Computed values

Task: estimate the transition-state theory on rev-vdW-DF2 on r²SCAN+rVV10 geometries result for one NO molecule in H-containing amorphous SiBCN (8 at.% H, simulated as Si28B24N54C8H10) (remark: not checked against measurements; the glass is a bond-switching model; the search can miss sites where the gas takes an electron or reacts; for the intact gas, which may also react with the glass; may be too low, as a cell with no path isn't counted; uncertain by an order of magnitude or more; a real film may be far more permeable; in some cells what the saddle joins is unconfirmed, or the barrier is only a lower bound for its path, or the top is approximate, as no saddle converged).
Answer: decadic logarithm of the gas permeability coefficient in mol/(m s Pa), low-concentration limit, 200 °C, median of 4 model cells -24.7 and decadic logarithm of the gas permeability coefficient in mol/(m s Pa), low-concentration limit, 400 °C, median of 4 model cells -22.0

Q: What does PBEsol give for the band of the Al-O stretch of O bonded to two Al and Hf (one mode per cell) at the reacting site after the step O-H* + HfCl4 → O-HfCl3* + HCl on amorphous Al2O3 with 7.2 OH per nm² (1.1 nm² cell) (remark: one small patch, and a learned potential made the glass; other bonds also changed, which the equation doesn't show; the product may have lower forms)?
A: The average bond length for the stretching mode is 1.840 Å.

Q: What does r2SCAN give for an extra Pd atom in amorphous Ru72B28 (relaxed from the largest voids, mean over sites) (remark: this method missed its lab check; a learned potential made the glass; single hops understate the barrier to diffusion)?
A: The minimum migration energy for one hop is 1.84 eV.

Q: What does PBEsol on r²SCAN+rVV10 geometries give for a shorted capacitor of polar (Pca21) Hf0.5Zr0.5O2 (001) between O-ended IrO2(100) electrodes (8 cation planes thick, ordered alloy, rutile IrO2 strained to fit the film, abrupt single-domain model, polarization counted from cubic fluorite, with 1 O added for each outermost cation at its top interface) (remark: not checked against measurements; carriers spilled into the film in r2SCAN+rVV10, so barriers and fields reflect a pinned band edge, not the interface)?
A: The difference in average electron barrier height of the two interfaces (polarization up minus down) is 1.44 eV.

Task: estimate the r2SCAN result for the Co(Ti) defect in anatase TiO2 [#141] (net spin 3 μB at charge +2 and 2 μB at charge +1, in a metastable form at charge +2) (remark: the same atoms are lower as another defect; from an extrapolated curve; such barriers missed their lab check, and real ones can be far lower).
Answer: classical electron-capture energy barrier from the crossing of the configuration-coordinate curves, initial charge +2 1.00 eV and Eb (Marcus), electron capture, q = +2 1.24 eV

Task: estimate the HSE06 on r²SCAN geometries result for an O atom (bonded to 4 Zn; 3.93 Å from the defect) at interstitial H (charge -1; as H on metal; nearest metals Zn at 1.6 Å, Zn at 1.7 Å, Ga at 2.7 Å, Zn at 3.0 Å and Ga at 3.5 Å) in amorphous Ga-Zn-O with Ga:Zn = 1:2 (remark: such values missed their lab check; a learned potential made the glass; usually not the lowest form at this charge; includes a lasting rearrangement of the glass).
Answer: ¹⁷O QCC (C_Q) 1.72 MHz

Q: What does r²SCAN+rVV10 give for the band of the bend of OH bonded to Si (mixed with the Si-O stretch of OH bonded to Si; motion of the slab's own bonds; the 2nd highest in wavenumber of 3 such; one mode per cell) at the reacting site before the step Hf-O-H* + TiCl4 → Hf-O-TiCl3* + HCl (earlier: HfCl4 binds at O-H and loses Cl as HCl, then H2O replaces the grafted group's Cl with OH, releasing HCl (three times)) on Q³ α-cristobalite SiO2(101) surface (4.9 SiOH nm⁻²) (1.6 nm² cell) (remark: not checked against measurements)?
A: The IR band intensity per simulation cell (electric field along the surface normal) is 6.5 km/mol.

Q: What does PBEsol ΔSCF on r²SCAN+rVV10 geometries give for a C atom (bonded to 3 H and N; one of 6 alike) of intact adsorbed SiH(NMe2)3 on bare, unpassivated (110) GaAs (coverage 0.74 per nm²) (remark: its lab check passed, but had no case like this)?
A: The C 1s binding energy (referenced to the vacuum level of the adsorbate-free surface, calibrated to one measured line) is 291.11 eV.

Q: What does HSE06 give for the (Fe(Ga) + S(O)) complex in monoclinic Ga2O3 (charge +2, spin 5/2, on the O site with 3 Ga at a mean 1.91 Å and the Ga site with 6 O at a mean 2.00 Å, about C1 symmetry, nucleus: O with 3 Ga at 1.88 to 2.11 Å and 1 Fe at 1.95 Å, 1.95 Å from the atom with the most spin)?
A: The p contribution to the site's PAW-sphere spin magnetisation is 0.113 electrons.

Q: What does ωB97X-D3(BJ) give for the product complex for the gas-phase ligand-exchange reaction AlF3 + SiH(CH3)3 → AlHF2 + SiF(CH3)3 (singlet)?
A: The length of the Al–F bond that is cleaved in the reaction is 1.91 Å, the Al-F MBO (bond broken on reaction) is 0.44, the length of the Si–H bond that is cleaved in the reaction is 4.38 Å, the Si-H MBO (bond broken on reaction) is 0.00, the r(Al–H) for the bond made in the reaction is 1.57 Å and the aluminum-hydrogen bond order from Mayer analysis for the bond that the reaction forms is 0.97.

Task: estimate the HSEsol result for the Mg(B) defect in cubic BN (in its lowest form at each charge) (remark: not checked against measurements).
Answer: (-/0) CTL above the VBM 0.57 eV, pressure derivative of the (0/-1) level position above the valence-band maximum 1 meV/GPa and shift per unit pressure of the (0/-1) trap depth measured from the conduction band edge, EC − ET 2 meV/GPa

Task: estimate the r2SCAN result for P on Ge's site next to Sn on Ge's site in diamond-cubic Ge [Fd-3m] (at the measured lattice, charge +1, C3v symmetry, local vibrational mode: the 2nd highest of 2).
Answer: ω_harm 340 cm-1 and harmonic frequency calculated in the 64-atom host supercell with one k-point 342 cm-1

Task: estimate the harmonic transition-state theory on r²SCAN+rVV10//rev-vdW-DF2 result for the reaction H2* + I* → HI* + H* on Si/Ti-terminated Ti5Si3(0001) (remark: the same calculation in rev-vdW-DF2 missed its lab check on barriers; run without spin, with rev-vdW-DF2's change with spin added; the program warned about an electronic state; the barrier may be too low, as DFT didn't follow the whole path).
Answer: 200 °C forward rate constant per site at unit coverages, log10(k/s⁻¹) -17.3, 300 °C forward rate constant per site at unit coverages, log10(k/s⁻¹) -12.2, 400 °C forward rate constant per site at unit coverages, log10(k/s⁻¹) -8.6 and 300 °C reverse rate constant per site at unit coverages, log10(k/s⁻¹) -1.9

Task: estimate the HSE06 result for the oxygen vacancy with an added nitrogen atom near the interface of monoclinic HfO2(001) deposited on amorphous SiO2 (0.6 Å into the amorphous SiO2 from interface 1) (remark: one site in one model; the defect moves or rebonds away from this site).
Answer: total spin magnetic moment (q = +1) 0.00 μB, shortest interatomic distance from the N atom to a bonded neighbour, O, charge state +1 1.496 Å and intrinsic atomic orbital (IAO) partial charge of N in charge state +1 -0.61 e

Task: estimate the PBEsol ΔSCF on r²SCAN+rVV10 geometries result for a C atom (bonded to 2 F, and to 2 Ru of the surface) of intact adsorbed CF2 on Ru(0001)-(2×2) with 0.25 ML of O in hcp sites (coverage 0.99 per nm²) (remark: not checked against measurements; at best metastable, as a reacted form is lower).
Answer: C 1s BE shift from C with 2 bonded F neighbors in CF2 vapor (WF of the adsorbate-free surface added) -5.89 eV

Q: What does HSE06 at r²SCAN's lattice give for N on C's site next to N on C's site in C [Fd-3m] (charge 0, D3d symmetry, atom: one of the defect's two N, with 3 C as neighbours)?
A: The ωE (stiffest axis, all other atoms clamped) is 1030 cm-1.

Q: What does rev-vdW-DF2 on r²SCAN+rVV10 geometries give for one H2O molecule in a-La2Si2O7 (at one cell's bottleneck, in a ring of 3 La, 1 Si and 4 O atoms, centred 1.66 Å from the nearest atom of the undisturbed glass, closest contact H to O 1.40 Å) (remark: not checked against measurements; a learned potential made the glass; bonds of the glass change; for the intact gas, which may also react with the glass; a lower site may be missing)?
A: The diffusion energy barrier ΔE_diff (top of the easiest pathway through the glass, with the lowest-energy site as zero) is 1.66 eV.

Q: What does HSE06 give for the (Ti(Mg) + H(i)) complex in MgO (in its lowest form at each charge) (remark: the supercell may bias an open shell's anisotropy; not checked against measurements)?
A: The lowest principal value of the defect elastic dipole, q = -1, Fermi energy at the valence-band maximum (expansion positive) is 12.4 eV, the median eigenvalue of Pij for q = -1 and EF = Ev (positive = lattice expansion) is 13.9 eV and the P1 in the -1 charge state for EF = Ev (elastic dipole principal values ordered P1 ≥ P2 ≥ P3, positive for dilatation of the crystal) is 13.9 eV.

Q: What does transition-state theory on HSE06-D3(BJ)//r²SCAN+rVV10 give for the reaction Br* + H* → HBr(g) (recombinative desorption) at facing atoms of two dimer rows (Ge-Br and Sn-H) on otherwise uncovered germanium (001) surface with 2×1 periodicity (2.56 nm² cell) (remark: r2SCAN+rVV10 missed its lab check on barriers; the products lie above the transition state)?
A: The log10 k (k in s⁻¹) at 300 °C is 4.6, the log10 k (k in s⁻¹) at 400 °C is 5.8 and the log10 k (k in s⁻¹) at 500 °C is 6.7.

Task: estimate the LAK on r²SCAN geometries result for an O atom (neighbours Zn at 1.91 Å (which has 4 O), Zn at 1.92 Å (4 O), In at 2.09 Å (5 O), Zn at 2.11 Å (5 O); 3.36 Å from the defect) at an O vacancy holding one H (charge -1; as H on metal; the missing O was bonded to 3 In; nearest metals In at 1.9 Å, In at 2.0 Å, In at 2.7 Å, Zn at 3.0 Å and Zn at 3.1 Å) in amorphous In-Zn oxide (In:Zn = 2:1) (remark: such values missed their lab check; a learned potential made the glass; it may ionize in a larger cell; metals trap two of the electrons, and in HSE06 such forms are almost never as stable as charge +1).
Answer: ¹⁷O QCC (C_Q) 2.55 MHz and quadrupole asymmetry parameter η 0.45

Q: What does r²SCAN on r²SCAN+rVV10 geometries give for the reaction Ge-O + CH3OH → Ge-OCH3 + H-O of one molecule with one Ge-O bond in a-GeO2 (mean over 3 typical bonds) (remark: barely checked against measurements; a learned potential made the glass; probably about 0.2 eV too low, to judge by coupled cluster on molecules; at some sites the attacked bond doesn't fully break; at some sites a higher saddle may lie on the way)?
A: The transition-state energy relative to the gas-phase molecule and pristine glass is 1.21 eV.

Task: estimate the rev-vdW-DF2 result for the band of the Mo-C stretch of C bonded to three Mo and O (one mode per cell) at the reacting site after the step CoCp(CO)2 → Co(C5H5)(CO)* + CO* on clean Mo(110) surface (1.1 nm² cell) (remark: the product may have lower forms).
Answer: average bond length for the stretching mode 2.190 Å

Task: estimate the PBEsol result for a perovskite BaZrO3 supercell of 8 formula units with 1 Ba removed and 2 H added interstitially (lowest arrangement found, stress-free, space group Pmm2, pseudocubic axes a ≤ b ≤ c) (remark: not checked against measurements; includes local shifts around the defects).
Answer: site-averaged Zr polar displacement δa 0.000 Å, average Zr polar off-centering along b 0.063 Å, mean polar displacement Δ_Zr along c 0.000 Å and polarization estimated from nominal ionic charges 8.4 μC/cm2

Task: estimate the PBE0-D3(BJ)/SMD//B3LYP-D4 result for F⁻-assisted Ge–Si bond oxidation by H2O2 in water for the GeH2(OH)-SiH3 cluster model of SiGe (3 further explicit waters, etchant at 1 mol/L, its parts already together, multistep oxidation) (remark: this method missed its lab check).
Answer: G(reactant complex) − G(separated reactants) at 25 °C 8.7 kJ/mol, first transition-state Gibbs energy referenced to infinitely separated reactants (silicon–oxygen bond formation and 2 hydrogen transfers, 25 °C) 65.8 kJ/mol, Gibbs energy change on forming the intermediate (bond not yet broken) from the isolated reactants at 25 °C 54.6 kJ/mol, Gibbs energy of the second transition state relative to the separated reactants (Ge-O forms, Ge-Si breaks and O-O breaks, 25 °C) 70.6 kJ/mol and ΔG(separated reactants → product complex) at 25 °C -413.3 kJ/mol

Task: estimate the HSE06 result for W substituting for Ga near the a-Al2O3/a-InGa3Zn2O8 interface (0.6 Å into the amorphous InGa3Zn2O8 from interface 1, at a site bonded to 4 O, Fermi level at the VBM of amorphous InGa3Zn2O8, against bcc W and α-Ga) (remark: one site in one model; includes a wider rearrangement of the stack; not converged with the cell's size; a hybrid's energy for a metal is a doubtful reference; not checked against measurements).
Answer: formation energy (q = +2) -4.99 eV

Task: estimate the r2SCAN result for the (H(i) + H(i)) complex in HfO2 [#29] (charge -2, C1 symmetry, local vibrational mode: the 3rd highest of 6).
Answer: modal KE fraction on the defect H with the larger d_min(H–Hf) 0.94 and fractional contribution to the mode's kinetic energy from the defect hydrogen atom whose nearest hafnium neighbour is closer 0.03

Task: estimate the HSE06 result for the (Fe(Ga) + P(N)) complex in GaN (charge 0, spin 5/2, about C3v symmetry, nucleus: Ga with 4 N at 1.96 to 1.97 Å, 5.54 Å from the atom with the most spin) (remark: the isotropic part lacks core polarization).
Answer: ⁶⁹Ga principal hyperfine coupling constant (smallest in magnitude) -2.27 MHz, intermediate-magnitude principal value of the ⁶⁹Ga hyperfine tensor -2.69 MHz and ⁶⁹Ga A-tensor eigenvalue of largest magnitude -2.69 MHz

Q: What does HSE06 give for an N dangling bond (backed by two Si) with added H near the interface of Si3N4 on the polar faces of Al0.25Ga0.75N (5.3 Å into the amorphous Si3N4 from interface 1, the metal face, (0001), of Al0.25Ga0.75N against Si3N4) (remark: one site in one model; a lower structure may be missing; not checked against measurements)?
A: The final-minus-initial energy of the passivation reaction, exchanging atoms with molecular H2, at EF = Ev + Eg/2 of Al0.25Ga0.75N is -2.06 eV.

Task: estimate the r2SCAN result for interstitial F in WSi2 [I4/mmm] (another low site, F next to 1 Si and 2 W, 1.04 Å from the nearest ideal Si site) (remark: not checked against measurements).
Answer: ΔE without ZPE vs. the lowest-energy r2SCAN site (F next to 1 Si and 1 W) 0.13 eV

Q: What does r²SCAN+rVV10 give for one triplet O2 molecule in a-Ta3N5 (at one cell's lowest site, centred 1.89 Å from the nearest atom of the undisturbed glass, closest contact O to N 2.27 Å, at rest) (remark: a learned potential made the glass; bonds of the glass change; the search can miss sites where the gas takes an electron or reacts; for the intact gas, which may also react with the glass; the gas is partly an ion, which semilocal DFT favours; some of the gas's spin passes to the glass)?
A: The net molecular charge (Bader) is -0.96 e, the on-molecule spin as a fraction of the free-molecule spin (S/S_free) is 0.35, the intramolecular bond length is 1.372 Å, the largest atomic displacement u_max (glass atoms only) is 1.18 Å, the strain energy E_strain of the host glass is 1.76 eV and the strain energy remaining after removal of the gas is 0.32 eV.

Task: estimate the ωB97M-V//ωB97X-D3(BJ) result for the gas-phase protolysis TiCpCl2F + HF → TiCpClF2 + HCl (remark: this method missed its lab check on activation energies).
Answer: enthalpy of the singlet transition state relative to the separated reactants at 298 K 23.8 kJ/mol

Q: What does ωB97M-V/C-PCM//B3LYP-D4 give for the aqueous Sn(OH)-OSnOH + H3PO4 reaction (Sn–O cleavage, SnO cluster model) (3 further explicit waters, etchant at 1 mol/L, a path on which the metal first binds the new group) (remark: this method missed its lab check; rough, as its top isn't a saddle; the metal has fewer neighbors than in many solids, so may react far more easily than its film; the metal may hold too few waters; ωB97M-V's barriers on metals are below measured ones; forms with a further bridge, which can be much lower, were left out)?
A: The free energy of activation ΔG_act (25 °C, max. rise from reactants or any prior minimum) is 29.6 kJ/mol and the per-bond log10 TST rate (rate in s⁻¹) for 1 M etchant at T = 25 °C is 7.6.